Calculated properties

RuCo5 [#189] was studied in DFT-HSE06, where its calculated electronic band gap equals 0.00 eV. Within TM, Ge3Si2C [#8] (+2% biaxial strain in the (001) plane) is found to have a calculated electronic band gap of 0.00 eV.